compound & space group & functional & remark & E$_{form}$ [eV/atom] & experiment \\
\hline
ordered CdSn$_{0.5}$Si$_{0.5}$P$_{2}$ & #82 & DFT-PBEsol & - & -0.14 & - \\
Na2CdGeTe2Se2 & C2 & hybrid DFT (HSE06) & - & -0.66 & - \\
C1 N2 Nb1 Zr2 & #107 & DFT (r2SCAN) & - & -1.42 & - \\
ordered Mg$_{0.5}$Hg$_{0.5}$O & #166 & r2SCAN+D3(BJ) & - & -1.73 & - \\
Cs2 Si1 Zn1 & #63 & DFT (r2SCAN) & - & -0.09 & - \\
Lu1 O7 Si2 Y1 & #5 & AM05 & doubtful: it includes the strain energy of another functional's geometry & -3.35 & - \\
Ca1 Ge1 Sr1 & #216 & DFT (r2SCAN) & - & -0.67 & - \\
Al3 C3 La1 & #194 & DFT (r2SCAN) & - & -0.33 & - \\
B1 Pt1 Rh2 Sc1 & #123 & DFT (r2SCAN) & - & -0.86 & - \\
As2 Hf1 O8 Sr1 & #164 & TM & - & -2.24 & - \\
Al1 Ga1 O4 Pb1 & #125 & DFT (LDA) & doubtful: it includes the strain energy of another functional's geometry & -2.05 & - \\
Cr2 Nb1 Si1 & #40 & DFT (LDA) & doubtful: it includes the strain energy of another functional's geometry & -0.31 & - \\
Ge1 K2 S3 Se1 Th1 & #6 & DFT-PBEsol & - & -1.30 & - \\
Au1 Nb1 Ta1 & #129 & r2SCAN+SOC & - & -0.15 & - \\
KLiBe2Bi2 & P-3m1 & PET-MAD-S 1.6 (machine-learned potential) & - & -0.16 & - \\
orthorhombic SiS$_{2}$ & - & PET-OMat-S+D3(BJ) (machine-learned potential) & - & -0.75 & formation enthalpy -250.6 kJ/mol (298 K) \\
Hf3NbCN3 & Amm2 & hybrid DFT (HSE06) & - & -1.48 & - \\
F4 H2 K1 Tl1 & #97 & vdW-DF2 & - & -2.21 & - \\
Cr1 Fe1 Mn2 Ta2 & #12 & r2SCAN+rVV10 & doubtful: it includes the strain energy of another functional's geometry & -0.08 & - \\
Cs1 Ge1 P1 & #156 & RPA@r2SCAN & - & -0.29 & - \\
Cd1 Li1 Rb1 S1 Se1 & #20 & DFT (LDA) & doubtful: it includes the strain energy of another functional's geometry & -1.08 & - \\
Cu2 O1 & #227 & r2SCAN+rVV10 & - & -0.21 & Cu2 O1 (cubic, Pn-3m): formation enthalpy -166.7 kJ/mol (298 K) \\
Al1 Cu1 Pt1 & #164 & SevenNet-0 (machine-learned potential) & - & -0.66 & - \\
Cd1 Pb2 S3 & #71 & DFT (r2SCAN) & - & -0.69 & - \\